r²SCAN run on low-density a-InGaZnO₄ (ρ = 4.75 g/cm³), Ga atom (bonded to 4 O; 3.47 Å from the defect) at an O vacancy (charge 0; the missing O was bonded to 1 In, 1 Ga and 1 Zn; nearest metals Ga at 1.5 Å, In at 1.9 Å, Zn at 2.2 Å, Ga at 3.3 Å and Ga at 3.4 Å) (remark: not checked against measurements; a learned potential made the glass; with the core hole its sign may differ) finished: Ga 1s XPS binding energy shift (initial-state approximation) referenced to the mean of all Ga sites in the defect-free film = -0.20 eV, defect-induced initial-state shift in the Ga 1s binding energy of the same atom = -0.09 eV